Crystal, Space group, Case, Method, Result
Rb3NbSeTe3, R3m, "+2.4% biaxial strain in the (0001) plane, other dimensions held", DFT (r2SCAN), E_strained − E_unstrained 3.587 meV per atom; mean in-plane stress σ_∥ (positive = tensile) 0.539 GPa
AgHg2InSe4, I-42m, "-3% biaxial strain in the (001) plane, other dimensions held", SCAN+rVV10, E_strained − E_unstrained 20.01 meV per atom; mean in-plane stress σ_∥ (positive = tensile) -3.928 GPa
Ca2SrBaSb2O, I4mm, ε_biax = -2.4% in the (001) plane, rSCAN, E_strained − E_unstrained 12.21 meV per atom; mean in-plane stress σ_∥ (positive = tensile) -2.792 GPa
BaNiF6, R-3m, +2% uniaxial strain along [1-100], DFT-PBEsol, E_strained − E_unstrained 0.863 meV per atom; uniaxial tensile stress (negative in compression) 0.956 GPa